DFT results

Compound & System & Functional & Remark & Result \\
\hline
interstitial O$_2$ molecule in a-InZnO with In:Zn = 1:1 & averaged over sites lining the voids & DD-PBE0 & a learned potential made the glass; not checked against measurements, and a related check on crystals missed; the sites that gave a value needn't be typical & effective electron correlation energy (U) 0.35 eV \\
N_O in amorphous In-Ga-Zn-O (In:Ga:Zn = 2:3:1) & parent site O, CN = 4: Ga (1.98 Å), In (2.14, 2.20, 2.28 Å) & HSE06 (relaxed in HSE06) & a learned potential made the glass; not checked against measurements, and a related check on crystals missed; one site in one model & effective electron correlation energy (U) -1.24 eV \\
O-site N in amorphous In-Zn mixed oxide ([In]:[Zn] = 1:3) & site-averaged & DD-PBE0 & a learned potential made the glass; not checked against measurements, and a related check on crystals missed; a single hole may be bound too weakly & effective electron correlation energy (U) -0.18 eV \\
V_O near the SiO$_2$/GaN(1$\bar{1}$00) interface & at a depth of 0.7 Å in amorphous SiO$_2$ from interface 2, with 1 Ga and 1 Si nearest neighbors & r2SCAN & one site in one model; not converged with the cell's size; the same calculation in HSE06 missed its lab check & effective Hubbard correlation energy U of the defect at charge +1 -0.62 eV \\